Computed values

| Formula | Symmetry | Method | Result | experimental value |
|---|---|---|---|---|
| Rb2SiS4 | C2/m | r2SCAN+rVV10 | density of states effective mass for electrons 1.9 m_e; N_C (300 K) 6.4e+19 per cm³; CB1–CB2 separation 0.33 eV; hole mass 1.5 m_e; m_h* (DOS) 4.4 m_e; N_v at 300 K 2.3e+20 per cm³ | - |
| CsLiAgCl3 | Cmcm | r2SCAN+rVV10 | density of states effective mass for electrons 0.43 m_e; N_C (300 K) 7.2e+18 per cm³; CB1–CB2 separation 1.06 eV; hole mass 1.4 m_e; m_h* (DOS) 4.8 m_e; N_v at 300 K 2.7e+20 per cm³ | - |
| NaCdBr3 | R-3 | r2SCAN+rVV10 | density of states effective mass for electrons 0.33 m_e; N_C (300 K) 4.8e+18 per cm³; CB1–CB2 separation 1.21 eV; hole mass 2.4 m_e; m_h* (DOS) 9.6 m_e; N_v at 300 K 7.4e+20 per cm³ | - |
| ZnAs2 | P21/c | r2SCAN | density of states effective mass for electrons 0.17 m_e; N_C (300 K) 1.8e+18 per cm³; CB1–CB2 separation 0.42 eV; hole mass 0.31 m_e; m_h* (DOS) 0.84 m_e; N_v at 300 K 1.9e+19 per cm³ | hole mass = 2.45 m_e (monoclinic) |
| V9Se8 | P1 | r2SCAN | density of states effective mass for electrons 7.2 m_e; N_C (300 K) 4.8e+20 per cm³; separation between the lowest conduction band and the next one of the same spin 0.00 eV; hole mass 3.2 m_e; m_h* (DOS) 4.8 m_e; N_v at 300 K 2.6e+20 per cm³ | - |
| YInSnBr6 | P312 | r2SCAN+rVV10 | density of states effective mass for electrons 3.1 m_e; N_C (300 K) 1.4e+20 per cm³; CB1–CB2 separation 0.00 eV; hole mass 1.2 m_e; m_h* (DOS) 1.4 m_e; N_v at 300 K 4.3e+19 per cm³ | - |
| SrNb(BO3)2 | P-1 | r2SCAN | density of states effective mass for electrons 3.6 m_e; N_C (300 K) 1.7e+20 per cm³; separation between the lowest conduction band and the next one of the same spin 0.05 eV; spin splitting between the conduction band edges 0.48 eV; hole mass 6.5 m_e; m_h* (DOS) 6.2 m_e | - |
| RbYHg2F8 | C2/m | r2SCAN | density of states effective mass for electrons 0.63 m_e; N_C (300 K) 1.2e+19 per cm³; CB1–CB2 separation 1.59 eV; hole mass 6.2 m_e; m_h* (DOS) 8.3 m_e; N_v at 300 K 6e+20 per cm³ | - |
| In3MoO7 | P2_1 | r2SCAN+U | density of states effective mass for electrons 0.20 m_e; N_C (300 K) 2.3e+18 per cm³; separation between the lowest conduction band and the next one of the same spin 1.40 eV; spin splitting between the conduction band edges 0.34 eV; hole mass 5.3 m_e; m_h* (DOS) 9.3 m_e | - |
| Ba3Al2HfO8 | P-3m1 | r2SCAN | density of states effective mass for electrons 0.74 m_e; N_C (300 K) 1.6e+19 per cm³; CB1–CB2 separation 0.03 eV; hole mass 4.1 m_e; m_h* (DOS) 5.1 m_e; N_v at 300 K 2.9e+20 per cm³ | - |
| Bi2TeSe2 | Immm | r2SCAN+rVV10 | density of states effective mass for electrons 0.59 m_e; N_C (300 K) 1.1e+19 per cm³; CB1–CB2 separation 0.15 eV; hole mass 0.28 m_e; m_h* (DOS) 0.45 m_e; N_v at 300 K 7.5e+18 per cm³ | - |
| CsRbGd2Te4 | P-6m2 | r2SCAN+rVV10 | density of states effective mass for electrons 0.96 m_e; N_C (300 K) 2.4e+19 per cm³; separation between the lowest conduction band and the next one of the same spin 0.00 eV; hole mass 0.75 m_e; m_h* (DOS) 2.2 m_e; N_v at 300 K 8.2e+19 per cm³ | - |
| C16H14N2O4 | P-1 | r2SCAN+rVV10 | density of states effective mass for electrons 2.9 m_e; N_C (300 K) 1.3e+20 per cm³; CB1–CB2 separation 0.24 eV; hole mass 5.7 m_e; m_h* (DOS) 6.1 m_e; N_v at 300 K 3.8e+20 per cm³ | - |
| strontium aluminum tantalate | P4/mmm | r2SCAN | density of states effective mass for electrons 1.4 m_e; N_C (300 K) 3.9e+19 per cm³; CB1–CB2 separation 1.54 eV; hole mass 1.4 m_e; m_h* (DOS) 2.9 m_e; N_v at 300 K 1.2e+20 per cm³ | - |
| BaP3 | C2/m | r2SCAN+rVV10 | density of states effective mass for electrons 0.78 m_e; N_C (300 K) 1.7e+19 per cm³; CB1–CB2 separation 0.90 eV; hole mass 0.93 m_e; m_h* (DOS) 2.1 m_e; N_v at 300 K 7.5e+19 per cm³ | - |
| BaSr3O4 | Cmmm | r2SCAN | density of states effective mass for electrons 0.67 m_e; N_C (300 K) 1.4e+19 per cm³; CB1–CB2 separation 0.09 eV; hole mass 1.6 m_e; m_h* (DOS) 3.1 m_e; N_v at 300 K 1.4e+20 per cm³ | - |